{"compound": "BaPtAu4", "space_group": "Cmmm", "system": "at 1 GPa", "method": "LAK", "DOS within ~0.2 eV of EF [states/eV per atom]": 0.274}
{"compound": "orthorhombic PtSi", "space_group": "Pnma", "system": "uniaxially strained by -1% along [001]", "method": "HSE06", "DOS within ~0.2 eV of EF [states/eV per atom]": 0.177, "E(ε) − E(0) [meV atom⁻¹]": 0.768, "tension-positive uniaxial stress [GPa]": -1.841}
{"compound": "TaReMoP3", "space_group": "Cm", "method": "LDA", "DOS within ~0.2 eV of EF [states/eV per atom]": 0.425}
{"compound": "AlGa4N4As", "space_group": "Imm2", "method": "LDA", "DOS within ~0.2 eV of EF [states/eV per atom]": 0.094}
{"compound": "Nb2Zr2CN3", "space_group": "P4mm", "method": "OFR2", "DOS within ~0.2 eV of EF [states/eV per atom]": 0.354}
{"compound": "MgHfBi", "space_group": "P4/nmm", "method": "PBEsol", "DOS within ~0.2 eV of EF [states/eV per atom]": 0.310, "Hill shear modulus [GPa]": 35.52, "E_Hill [GPa]": 91.04, "elastic stiffness c11 [GPa]": 113.3, "elastic stiffness c12 [GPa]": 57.48, "elastic stiffness c13 [GPa]": 36.84}
{"compound": "CsC2", "space_group": "I4/mmm", "method": "WC", "DOS within ~0.2 eV of EF [states/eV per atom]": 0.610, "⟨vF⟩ [10⁵ m/s]": 3.867, "unscreened plasma energy averaged over polarisation directions [eV]": 3.190, "free-carrier plasma energy in the ab plane [eV]": 0.476, "bare c-axis plasma frequency ωp,c [eV]": 5.484, "orientation-averaged ρλ product [10⁻¹⁶ Ω m²]": 22.06}
{"compound": "Sn2NiAuPd", "space_group": "P3m1", "method": "sX-LDA", "DOS within ~0.2 eV of EF [states/eV per atom]": 0.276}